Calculated properties

| formula | space group | system | theory | remark | result |
|---|---|---|---|---|---|
| Ru2HgSi | P4/mmm | - | PBE | - | θ$_D$^el 355.6 K |
| 4H-copper | - | - | PBEsol | - | DOS near E$_F$ (about ±0.2 eV) 0.306 states/eV per atom; mean Fermi speed 9.804 10⁵ m/s |
| fcc iridium (110) surface | Fm$\bar{3}$m, #225 | thickness t = 5.5 Å | PET-MAD-S 1.6 (machine-learned potential) | - | surface energy per unit area 3.09 J/m² |
| AgSnSe$_2$ (silver tin diselenide) | R$\bar{3}$m, #166 | Sb at the Sn position, substituted fraction x = 1/7 | PBE | - | DOS near E$_F$ (about ±0.4 eV) 0.273 states/eV per atom |
| SnSiO$_4$ (100) surface | P$\bar{4}$2$_1$m, #113 | thickness t = 4.5 Å | PBEsol+D3(BJ) | - | VBM depth below vacuum 7.97 eV |
| CdHgTe$_2$ (11$\bar{2}$0) surface | P3m1, #156 | thickness t = 6.9 Å | PBEsol | - | electron affinity (EA) 3.90 eV |
| MgZnSe$_2$ | P6$_3$mc, #186 | Cu at the Zn position, 25% Cu substitution | HSE06 | doubtful: the moment doesn't fit the electron count, so bands are partly filled on this k-mesh | computed widest DOS gap near the Fermi level E$_F$ 1.253 eV; computed HOMO-LUMO energy gap ΔE$_{HL}$ 0.000 eV; total magnetization of the cell 0.750 Bohr magnetons; maximum site-projected spin moment 0.236 Bohr magnetons |
| Si$_5$C (100) surface | Imm2, #44 | thickness t = 7.1 Å | PBEsol | - | surface energy per unit area 1.41 J/m² |
| ZnSe | - | (110) film, about 12 Å thick, with Te for the outermost Se | PBE | - | VBM depth below vacuum 5.13 eV |
| TaNbC$_2$ | P$\bar{6}$m2, #187 | - | PBEsol | - | unit-cell edge length a 3.684 angstrom; unit-cell parameter c 4.390 angstrom |
| ZrNb$_2$CN$_2$ (010) surface | Immm, #71 | thickness t = 9.0 Å | PBEsol | - | computed bandgap energy 0.00 eV |
| Ga$_5$N$_2$P$_2$As | Cm, #8 | C at the N position (site 1 of 2), substituted fraction x = 1/6 | r2SCAN | - | DOS near E$_F$ (about ±0.4 eV) 0.082 states/eV per atom |